Sb2SeTe2 (R3m), substitutional titanium on the antimony site (next to 3 Se and 3 Te), on 1 of 14 sublattice sites
functional: rev-vdW-DF2
total magnetic moment per cell: 0.926 Bohr magnetons
maximum local spin moment: 0.535 Bohr magnetons